According to SevenNet-0 (machine-learned potential), Sc2CoRuC4 (P-4m2, No. 115) has an alloy formation enthalpy from the P4/nmm parent compounds ScRuC2 and ScCoC2 of -3.764 meV per atom.